Within DFT-r2SCAN, rhombohedral FeCrO<sub>3</sub> (R-3) is found to have a net magnetization of 0.40 μB per atom.
Within DFT-r2SCAN, MnCoGe (P63mc) (remark: the magnetic order is undecided) is found to have a net magnetization of 0.00 μB per atom. Experiment gives MnCoGe (TiNiSi type, Pnma) a saturation moment per atom of 1.38 μB.
Within r²SCAN+rVV10, RbMnVO4 (P63) is found to have a net magnetization of 0.00 μB per atom.
orthorhombic KZrS<sub>2</sub>F (Pnma) was studied in r²SCAN+rVV10, where its net magnetization equals 0.00 μB per atom.
HoCu4Al8 (I4/mmm) was studied in DFT-r2SCAN (remark: 4f moments left out), where its net magnetization equals 0.00 μB per atom.
C36 ZrFe<sub>2</sub> (P6<sub>3</sub>/mmc) was studied in DFT-r2SCAN, where its net magnetization equals 1.21 μB per atom. Experimentally, ZrFe2 (cubic Laves, Fd-3m) has a saturation moment per atom of 1.04 μB (polycrystal, 4.2 K, saturation magnetization).
cubic Au<sub>2</sub>TiAl (Fm-3m) was studied in DFT-r2SCAN, where its net magnetization equals 0.00 μB per atom.
Magnéli phase V5O9 (P-1) was studied in DFT-HSE06 (remark: the magnetic order is undecided), where its net magnetization equals 0.50 μB per atom.
double perovskite LiSm<sub>2</sub>OsO<sub>6</sub> was studied in DFT-r2SCAN (remark: 4f moments left out), where its net magnetization equals 0.00 μB per atom.
Within DFT-r2SCAN, orthorhombic Ag<sub>4</sub>Bi<sub>2</sub>O<sub>5</sub> (Pnna) is found to have a net magnetization of 0.00 μB per atom.
Within DFT-r2SCAN, tetragonal Mn<sub>6</sub>NiPdN<sub>2</sub> (P4/mmm) is found to have a net magnetization of 0.03 μB per atom.
Within DFT-r2SCAN, monoclinic Li<sub>5</sub>Cu<sub>2</sub>Fe<sub>5</sub>O<sub>12</sub> (C2) is found to have a net magnetization of 0.12 μB per atom.
ilmenite-type KSbO<sub>3</sub> was studied in DFT-r2SCAN, where its net magnetization equals 0.00 μB per atom.
Within r²SCAN+U, orthorhombic CsCuO<sub>2</sub> (Cmcm) is found to have a net magnetization of 0.00 μB per atom.
Within DFT-r2SCAN, cubic Mn<sub>3</sub>GaN (Pm-3m) is found to have a net magnetization of 0.69 μB per atom.
Within DFT-r2SCAN, orthorhombic Ti<sub>3</sub>Os (Immm) is found to have a net magnetization of 0.00 μB per atom.
Within DFT-r2SCAN, CoAlSi (Pnma) is found to have a net magnetization of 0.00 μB per atom.
α-CsSb was studied in DFT-r2SCAN, where its net magnetization equals 0.00 μB per atom.
Within r²SCAN+rVV10, hexagonal Sr(SH)I (P6<sub>3</sub>mc) is found to have a net magnetization of 0.00 μB per atom.
Within r²SCAN+rVV10, vulcanite CuTe (Pmmn) is found to have a net magnetization of 0.00 μB per atom.
Within DFT-r2SCAN, orthorhombic Nd<sub>2</sub>LuOs<sub>2</sub> (Immm) (remark: 4f moments left out) is found to have a net magnetization of 0.00 μB per atom.
Within DFT-HSE06, hexagonal NaSrAs (P-62m) is found to have a net magnetization of 0.00 μB per atom.
Within r²SCAN+U, rhombohedral Li<sub>2</sub>CrO<sub>4</sub> (R-3) is found to have a net magnetization of 0.00 μB per atom.
trigonal Mg<sub>2</sub>ZnAs<sub>2</sub> (P3m1) was studied in DFT-r2SCAN, where its net magnetization equals 0.00 μB per atom.
Within DFT-r2SCAN, cubic K<sub>2</sub>LiMnH<sub>6</sub> (Fm-3m) is found to have a net magnetization of 0.20 μB per atom.
Within r²SCAN+U, Fe10O11 (P-1) is found to have a net magnetization of 0.00 μB per atom.
Within DFT-r2SCAN, tetragonal WO<sub>3</sub> (P4/nmm) is found to have a net magnetization of 0.00 μB per atom.
Within DFT-r2SCAN, trigonal Hf<sub>2</sub>Zr<sub>2</sub>O (P-3m1) is found to have a net magnetization of 0.00 μB per atom.
Cd2TeSe (P-4m2) was studied in r²SCAN+rVV10, where its net magnetization equals 0.00 μB per atom.
Within DFT-r2SCAN, tetragonal MgIn<sub>2</sub>GeN<sub>4</sub> (I-4) is found to have a net magnetization of 0.00 μB per atom.
tetragonal LiY<sub>2</sub>GaO (P4/mmm) was studied in DFT-r2SCAN, where its net magnetization equals 0.00 μB per atom.
Within r²SCAN+rVV10, monoclinic AgHgSbSe<sub>2</sub> (P2<sub>1</sub>/m) is found to have a net magnetization of 0.00 μB per atom.